Computed values

r2SCAN meta-GGA predicts that a CoSi contact to ZnSe(001) has an interface energy of 2.09 J/m².
r2SCAN meta-GGA predicts that a ZrGe₂ contact to InAlP₂(110) has an interface energy of 0.537 J/m².